Al at a substitutional site paired with B at a substitutional site in diamond (carbon) (charge -1, spin 1/2, about C3v symmetry, nucleus: C with 4 C at 1.51 to 1.56 Å, 4.23 Å from the atom with the most spin, mean of 3 alike) was studied in HSE, where its isotropic ¹³C hyperfine coupling a equals 3.30 MHz, its axial ¹³C hyperfine coupling b (A∥ = a + 2b) equals 1.15 MHz, its net spin on the atom (in its Voronoi cell) equals 0.007 electrons, its net s spin on the atom (in its PAW sphere) equals 0.001 electrons and its net p spin on the atom (in its PAW sphere) equals 0.004 electrons.